## Ba2SrTeO6 (C2/m)
r2SCAN results
volume: 15.9 Å³ per atom